Simulation summary

4H-silicon carbide, $\mathrm{Sc_{Si}}$–$\mathrm{P_{C}}$ center, 4H polytype, charge +1, spin 1/2, on the quasi-cubic site of C and the quasi-cubic site of Si, about Cs symmetry, nucleus: Si with 4 C at 1.84 to 1.94 Å, 1.91 Å from the atom with the most spin | HSE (remark: the isotropic part lacks core polarization) | smallest-magnitude principal value of the ²⁹Si hyperfine tensor 20.1 MHz | ²⁹Si hyperfine parameter A$_{2}$ (principal values ordered by magnitude) 21.1 MHz | largest-magnitude principal component of A(²⁹Si) 22.6 MHz